{"compound": "ThPb2F8", "space_group": "C2/m, monoclinic", "method": "hybrid DFT (HSE06)", "theoretical band gap [eV]": 6.52}
{"compound": "UCe2Li3Se6", "space_group": "C2/m, monoclinic", "method": "DFT (r2SCAN)", "mean Bader basin volume (Li) [Å³]": 4.3, "mean Bader basin volume (Ce) [Å³]": 21.1, "mean Bader basin volume (U) [Å³]": 22.2, "mean Bader basin volume (Se) [Å³]": 37.6}
{"compound": "RbP5", "space_group": "Pmc2_1, orthorhombic", "method": "r2SCAN+rVV10", "shear modulus [GPa]": 16.9, "Young's modulus [GPa]": 41.6, "Poisson ratio": 0.23, "density [g/cm³]": 2.64, "hydrostatic bulk modulus [GPa]": 23.3, "universal anisotropy index": 2.2}
{"compound": "Ti2TlC", "space_group": "P63/mmc", "method": "DFT (r2SCAN)", "states at the Fermi level per eV per atom of its element (Ti 3d)": 0.47, "states at the Fermi level per eV per atom of its element (Tl 6s)": 0.030, "states at the Fermi level per eV per atom of its element (Tl 6p)": 0.099, "states at the Fermi level per eV per atom of its element (C 2p)": 0.020}
{"compound": "MnHfAs2", "space_group": "P-6m2, hexagonal", "method": "DFT (r2SCAN)", "magnetic moment [μB per atom]": 0.00}
{"compound": "Cr2MnSe3S", "space_group": "Cm, monoclinic", "method": "DFT (r2SCAN)", "distance to the next valence band of its spin [eV]": 0.00}
{"compound": "BiNF3", "space_group": "C2/c, monoclinic", "method": "r2SCAN shifted to the HSE06 gap + SOC", "refractive index at 589 nm (at 33° from a)": 1.63, "refractive index at 589 nm (at 47° from c)": 1.67, "refractive index at 589 nm (along b)": 1.74}
{"compound": "SrMg2In", "space_group": "P4/nmm", "method": "DFT (r2SCAN)", "mean Bader charge (Sr) [e]": 1.29, "mean Bader charge (Mg) [e]": 0.68, "mean Bader charge (In) [e]": -2.65}
{"compound": "PtK2Se2", "space_group": "Immm, orthorhombic", "method": "r2SCAN+rVV10", "bulk over shear modulus": 1.89, "longitudinal sound speed [km/s]": 3.38, "transverse sound speed [km/s]": 1.88, "mean sound speed [km/s]": 2.09, "Debye temperature [K]": 209, "minimum lattice thermal conductivity [W/(m K)]": 0.45}
{"compound": "C14H28MnN6O4S2", "space_group": "P-1, triclinic", "method": "r2SCAN+rVV10", "site moments (Mn) [μB]": 4.20}
{"compound": "BaPu(AsO4)2", "space_group": "C2/m", "method": "DFT (r2SCAN)", "magnetisation [T]": 0.24}
{"compound": "InZnPd", "space_group": "Cmcm, orthorhombic", "method": "DFT (r2SCAN)", "theoretical band gap [eV]": 0.00}
{"compound": "Np2ScCs3Te6", "space_group": "C2/m, monoclinic", "method": "r2SCAN+rVV10", "hole mass (at 9° from a) [m_e]": 0.31, "hole mass (along b) [m_e]": 1.6, "hole mass (at 9° from the normal to the ab plane) [m_e]": 1.9}
{"compound": "Rb2HoTmSe4", "space_group": "P2/m", "method": "r2SCAN+rVV10", "electron effective mass [electron masses]": 0.51}
{"compound": "C10H4ClNO2S2", "space_group": "Pnma, orthorhombic", "method": "r2SCAN+rVV10", "quadrupole coupling size (Cl) [MHz]": 12.9, "highest NQR line (Cl) [MHz]": 6.74}
{"compound": "La2PdTe3", "space_group": "Pnma", "method": "r2SCAN+rVV10", "distance to the next valence band [eV]": 0.00}
{"compound": "VUN2", "space_group": "Pnma, orthorhombic", "method": "hybrid DFT (HSE06)", "theoretical band gap [eV]": 0.18}
{"compound": "Ni5Fe", "space_group": "C2/m, monoclinic", "method": "DFT (r2SCAN)", "bulk modulus [GPa]": 212}
{"compound": "Ga4AgMg", "space_group": "F-43m, cubic", "method": "DFT (r2SCAN)", "volume [Å³ per atom]": 18.4}
{"compound": "Ir2Sr3Ge2", "space_group": "Pbcm, orthorhombic", "method": "DFT (r2SCAN)", "states at Fermi level with spin-orbit coupling [per eV per atom]": 0.40}
{"compound": "Ga2PdNi2", "space_group": "P4/mbm, tetragonal", "method": "DFT (r2SCAN)", "unscreened plasma energy of free electrons [eV]": 4.66, "least unscreened plasma energy over polarisations [eV]": 4.48, "lowest plasmon [eV]": 14.16, "plasmonic quality −ε1/ε2 at 633 nm": 0.23, "sunlight absorbed by an opaque piece [%]": 41, "daylight through a 10 nm film [%]": 36}
{"compound": "SnICl", "space_group": "Pnma", "method": "r2SCAN+rVV10", "formation energy [eV per atom]": -0.89}
{"compound": "Sr5AgIn4", "space_group": "P4/mmm", "method": "DFT (r2SCAN)", "formation energy [eV per atom]": -0.47}
{"compound": "VCoPd6", "space_group": "P4/mmm", "method": "DFT (r2SCAN)", "volume [Å³ per atom]": 14.4}